Simulation summary

| Crystal | Symmetry | Case | Method | Remark | Result |
|---|---|---|---|---|---|
| wet-etch step in which NH3 in water breaks the Ge-O bond of Ge(OH)3-OSiH3 (cluster model of the oxide formed on SiGe) | - | 3 further explicit waters, etchant at 1 mol/L, an alternative to the lowest path found, associative path | ωB97M-V/C-PCM//B3LYP-D4 | this method missed its lab check | largest free energy barrier at 25 °C measured from the reactants or any preceding minimum 82.2 kJ/mol |
| amorphous phase of InGaZnO4 | - | one He atom, at one cell's bottleneck, in a ring of 3 Ga, 1 Zn and 4 O atoms, centred 1.67 Å from the nearest atom of the undisturbed glass, closest contact He to O 2.05 Å | PBE0-D3(BJ) on r2SCAN+rVV10 geometries | not checked against measurements; a learned potential made the glass | overall permeation barrier along the optimal minimum-energy path (MEP) through the glass, referenced to the isolated gas species 1.39 eV; migration energy E_m (deepest site to the peak of the lowest-barrier path across the glass) 0.95 eV |
| a-SiO2 (4.1 OH/nm²) | - | reaction O-H* + Hf(MeCp)2Me(OMe) → O-Hf(MeCp)2(OMe)* + CH4 (Hf(MeCp)2Me(OMe) = methoxo(methyl)bis(methylcyclopentadienyl)hafnium) at a full inhibitor layer of trimethoxy(propyl)silane (bound by Si(nPr)(OMe)3 + H* → SiC5H13O2* + CH4O; 2.8 per nm²), less one molecule per cell,, 1.45 nm² cell | ωB97M-V//r2SCAN+rVV10 | not checked against measurements; one patch of a glass that a learned potential made; the separated products may be too high; the slab has a lower form | ΔE_rxn (separated reactants → separated products) -1.98 eV |
| the gas-phase dissociation VOF3 → VF3 + O | - | - | r2SCAN-D4//ωB97X-D3(BJ) | not checked against measurements | energy required to break the bond at T = 0 K 6.29 eV |
| BF3 adsorbed on the fluorinated wurtzite ZnO(10-10) surface with a surface F density of 11.9 nm⁻² | - | coverage 0.75 per nm², intact | r2SCAN+rVV10 | the surface is metastable, as it has a lower form | d_min(F_ads-Zn_surf) 2.17 angstrom; d_min(B_ads-O_surf) 1.50 angstrom; largest Δd(B-F) on adsorption 0.101 angstrom |
| As-doped 4H-SiC (P6₃mc, 1.3×10²¹ cm⁻³, 2.78% of Si sites substituted) | - | periodic array of neutral dopants, site beside 4 C (quasi-cubic), at the undoped r2SCAN lattice, site symmetry 3m, no spin-orbit coupling | DFT-r2SCAN | the same calculation in HSE06 missed its lab check; another form is close in energy, and other methods may prefer it | m*_e,opt of the undoped host in the RBA at matched carrier density 0.443 m_0; rigid-band unscreened plasma energy of the pristine host at equal electron density 2.04 eV |
| SiHF3 adsorbed on Si-terminated Mo5Si3(110) | - | - | r2SCAN+rVV10//rev-vdW-DF2 | the same calculation in rev-vdW-DF2 missed its lab check on binding energies; some starts fell apart, so it may be short-lived | G_ads (harmonic), 10 Pa, 200 °C 0.82 eV; G_ads (harmonic), 10 Pa, 300 °C 1.03 eV; G_ads (harmonic), 10 Pa, 400 °C 1.24 eV |
| Na2PdH2 | I4/mmm | r2SCAN structure | r2SCAN with spin–orbit coupling + Boltzmann transport with a constant mean free path | not checked against measurements | transverse ordinary magnetoresistance Δρ/ρ_0 (three-axis mean, B × mean free path = 100 T·nm) 2.2 %; transverse ordinary magnetoresistance Δρ/ρ_0 (three-axis mean, B × mean free path = 1000 T·nm) 100 %; orbital Δρ/ρ (B ∥ I, three-axis average, Bℓ = 100 T nm) 1.4 %; orbital Δρ/ρ (B ∥ I, three-axis average, Bℓ = 1000 T nm) 18 % |
| amorphous In-Zn oxide (In:Zn = 1:3) | - | In atom (bonded to 6 O; 2.58 Å from the defect) at interstitial H (charge -1; as a hydroxyl; nearest metals Zn at 2.2 Å, Zn at 2.3 Å, In at 2.5 Å, In at 2.6 Å and In at 2.6 Å) | DFT-r2SCAN | such values missed their lab check, which had only other elements; a learned potential made the glass; it may ionize in a larger cell; metals trap two of the electrons, and in HSE06 such forms are almost never as stable as charge +1; includes a lasting rearrangement of the glass | C_Q(¹¹⁵In) 150 MHz; asymmetry parameter of the nuclear quadrupole interaction 0.82 |
| gas-phase dissociative electron attachment e⁻ + AlCl2(NEtMe) → AlCl2⁻ + NEtMe | - | - | r2SCAN-D4//ωB97X-D3(BJ) | not checked against measurements | thermochemical threshold E_th(0 K) 1.57 eV |
| uncovered (0001) face of ruthenium | - | C atom (in CH3; bonded to 3 H, and to 3 Ru of the surface) of the adsorbed product of the step OMe* → O* + CH3* (earlier: OMe is adsorbed alone), coverage 0.99 per nm² | r2SCAN ΔSCF on r2SCAN+rVV10 geometries | the product may have lower forms | BE(C 1s) relative to the Fermi edge with single-line experimental calibration 284.10 eV |
| NH2/NH-terminated β-Si3N4(0001) (6.0 NH2 nm⁻², 6.0 NH nm⁻²) | - | reaction N-HfCl3* + N2H4 → N-HfCl2(NHNH2)* + HCl (co-reactant's ligand exchange; following N-H* + HfCl4 → N-HfCl3* + HCl; the grafted Hf is bonded to one N and three NH2 of the surface), 1.50 nm² cell | r2SCAN+rVV10 | - | Hf-N bond length of the newly formed bond in the product 2.13 angstrom |
| cubic indium(III) oxide | - | Cd at the In position (CdIn), charge -1, on the In site with 6 O at 2.13 to 2.23 Å, atom: In with 6 O at 2.14 to 2.20 Å, 3.4 Å from the defect | PBEsol ΔSCF on r2SCAN geometries | such values missed their lab check, which had only other elements | In 3d BE shift referenced to the same crystallographic site in the pristine host -0.41 eV; In 3d binding energy minus its site-averaged value in the defect-free lattice -0.44 eV |
| α-aluminum oxide | - | La–C complex (LaAl–CO), charge 0, C1 symmetry, local vibrational mode: the 2nd highest of 2, mainly a stretch of Al-C | PBEsol at r2SCAN's lattice | its lab check passed, but had no case like this; may lie within the host's longitudinal optical band | harmonic frequency 873 cm-1 |
| amorphous HfO2 with 6.7 OH per nm² | - | recoil ejection of OH from the surface, kick along the outward normal to the group OH as a whole, which has 1 O-Hf bond to the surface and whose O lies 0.54 Å below the highest atom, 1.19 nm² cell at 0 K | PBEsol on r2SCAN geometries | not checked against measurements; a learned potential made the glass | neutral OH removal energy at frozen geometry 6.20 eV |
| electron-impact fragmentation of WH2Cl gas into a rearranged WH2⁺ cation and the atomic anion Cl⁻ | - | - | PBE0-D3(BJ)//ωB97X-D3(BJ) | not checked against measurements | thermochemical threshold E_th(0 K) 9.24 eV |
| Ni_Mo at the (112)[1-10] symmetric tilt grain boundary in C11b MoSi2 | - | one solute atom per 0.82 nm² | RPBE | not checked against measurements | Rice-Wang change in work of separation per solute atom, solute at its most stable site on either fracture surface (negative if embrittling) -1.59 eV |
| neutral Be atom interacting with a neutral Ag atom in vacuum | - | lowest electronic state found, head-on collision, by centre-of-mass energy | scalar-relativistic PBE0 | not checked against measurements | r_min(E = 1000 eV) 0.3603 angstrom; r_min(E = 3000 eV) 0.2233 angstrom |
| RuCl2(OH) → RuCl2 + OH (gas phase) | - | - | B2GP-PLYP-D3(BJ)//ωB97X-D3(BJ) | not checked against measurements; a ground state's spin is unsure | energy required to break the bond at T = 0 K 2.47 eV |
| gaseous Fe(CO)4(PMe3) | - | - | ωB97M-V//PBE0-D3(BJ) | - | ground-state spin multiplicity 1 |
| S substituting for Si at the coincidence interface of Si-terminated NiSi2(111) with Ti-terminated TiN(111) | - | most stable site, one solute atom per 0.88 nm², matched at 7:12 surface cells, rotated by 10.9°, TiN strained by -2.8% and -2.8% | DFT-r2SCAN | an idealized interface, with no sites tried inside the TiN | distance between the sulfur solute and its closest nickel neighbor 2.22 angstrom; distance between the sulfur solute and its closest titanium neighbor 2.29 angstrom; distance between the sulfur solute and its closest silicon neighbor 2.50 angstrom; S solute charge from Bader analysis -1.18 e; Hirshfeld magnetic moment of the sulfur solute 0.00 μ_B; Voronoi volume V_V of solute S 14.0 Å^3 |
| clean Si(001)-2×1, with one Ga atom in the nearest like top site that isn't bonded to the site | - | reaction AsH3(g) → AsH2* + H* (dissociative adsorption) at the two atoms of one dimer (bare Si and bare Si), 2.36 nm² cell | transition-state theory on r2SCAN+rVV10 | this method missed its lab check on barriers | log10 of the rate constant in s⁻¹ from the adsorbed state at 800 °C 10.4; log10 of the rate constant in s⁻¹ from the adsorbed state at 1000 °C 10.8 |
| alpha-bismuth(III) telluride | - | Cl at the Te position (ClTe), on the 3a site with 6 Bi neighbours at a mean 3.27 Å, with the pure elements as reservoirs | DFT-HSE06 | not checked against measurements | defect formation energy E^f for a mid-gap Fermi level -0.88 eV; thermodynamically stable charge state at E_F = E_VBM + E_g/2 1 e; defect formation energy ΔH_D,q (q = +1, E_F = E_V) -1.30 eV |
| amorphous silicon nitride with excess silicon and 13 at.% incorporated H (SiN:H, simulated as Si52N56H16) | - | reaction Si-Si + H2O → Si-OH + H-Si of one molecule with one Si-Si bond, at one 2.26 Å bond picked for a low transition state, with the attacked Si bonded to 3 N and 1 Si, and the leaving Si to 3 N and 1 Si at angles of 96°, 109° and 122° to the bond | PBE0-D3(BJ) on r2SCAN+rVV10 geometries | the same calculation in r2SCAN+rVV10 missed its lab check on reaction energies; the glass is a bond-switching model | product-state energy with the free molecule plus empty glass as the zero of energy (negative = more stable) -1.18 eV |
| V_O in an m-HfO2(010) stack with W(110) electrodes on both sides and 5.6 excess O/nm² | - | 9.1 Å from the electrode's outer plane at interface 2, in the monoclinic HfO2, at a site bonded to 3 Hf, 9.4×10¹³ per cm² | LAK | one site in one model; another charge is nearly as low | q at E_F of the electrode 1 e; number of electrons transferred from the defect to the electrode (Bader) 0.42 |
| gas-phase dissociative electron attachment e⁻ + ZrCl3(dmp) → ZrCl2(dmp)⁻ + Cl | - | dmp: 3-dimethylaminopropyl | ωB97M-V//ωB97X-D3(BJ) | not checked against measurements | thermochemical threshold E_th(0 K) 4.45 eV |
| amorphous mixed oxide of indium, gallium and zinc in the atomic proportions 1:3:6 | - | O atom (bonded to 1 In, 1 Ga and 1 Zn; 3.33 Å from the defect) at an O vacancy (charge 0; the missing O was bonded to 1 In and 2 Zn; nearest metals Zn at 1.6 Å, Zn at 1.7 Å, In at 1.9 Å, Zn at 3.0 Å and Zn at 3.0 Å) | DFT-r2SCAN | such values missed their lab check; a learned potential made the glass | oxygen-17 quadrupolar coupling C_Q 5.14 MHz; asymmetry parameter of the nuclear quadrupole interaction 0.51 |
| gas-phase reaction MoOF4 + cyclo[OSiH2OSiH2OSiH2] → MoO(OSiH2OSiH2OSiH2F)F3 | - | second reactant: a molecular model of a siloxane ring of three Si; surface modeled: silica | transition-state theory with Eckart tunneling on r2SCAN-D4//ωB97X-D3(BJ) (ωB97X-V for some structures) | not checked against measurements | log10 of the high-pressure-limit rate constant (cm³ molecule⁻¹ s⁻¹) at 100 °C -18.2; log10 of the high-pressure-limit rate constant (cm³ molecule⁻¹ s⁻¹) at 200 °C -17.4; log10 of the high-pressure-limit rate constant (cm³ molecule⁻¹ s⁻¹) at 300 °C -16.9; log10 of the high-pressure-limit rate constant (cm³ molecule⁻¹ s⁻¹) at 400 °C -16.5 |
| diamond cubic Si | Fd-3m | vacancy of Si, net spin 0 μB at charge +2 and 1 μB at charge +1 | DD-r2SCAN | may be wrong, to judge by measurements | mass-weighted atomic displacement between the relaxed +2 and +1 charge states 1.77 amu^½ Å; maximum ionic displacement between the +2 and +1 charge states 0.14 angstrom |
| thermal ALD of CuAl2 on Al-terminated θ-CuAl2(001) from Cu(hfac)(vtms), then AlCl3, then H2 | - | doses: 10 Pa for 2 s then 100 Pa for 10 s then 100 Pa for 10 s, with 5 s purges, hfac: hexafluoroacetylacetonate, vtms: vinyltrimethylsilane, SiC5H12 | a mean-field microkinetic model on rev-vdW-DF2 (worse than guessing on published processes) | this model missed its lab check; the model has no sink for the precursor's carbon, so any that stays limits growth; saturation is unsure, as dense layers rebuild the surface; no growth of CuAl2; that may be false, as this functional puts deposition too far uphill; not yet steady | net Al growth per cycle at 400 °C 0.00 atoms/nm²; net Cu growth per cycle at 400 °C 0.0054 atoms/nm² |
| CF3 adsorbed on bare Ir(111) | - | coverage 0.98 per nm², intact | r2SCAN+rVV10 | - | energy cost of deforming the surface to its adsorbed geometry 0.12 eV; adsorbate distortion energy 0.30 eV; E_int between the deformed adsorbate and surface -2.87 eV; non-local van der Waals contribution to the adsorption energy -0.28 eV; ΔZPVE upon adsorption 0.03 eV; highest harmonic wavenumber of the adsorbate 1024 cm-1 |
| HfO2 in the non-polar Pbcn phase with W substituting on 12.5% of cation sites and cation vacancies on 6.25% of cation sites compensating the charge | - | stress-free, one quasi-random Hf26W4O64 cell | DFT-r2SCAN | not checked against measurements | shortest pseudocubic lattice parameter 4.866 angstrom; pseudocubic lattice parameter b_pc, with a_pc ≤ b_pc ≤ c_pc 5.215 angstrom; largest pseudocubic lattice parameter 5.746 angstrom |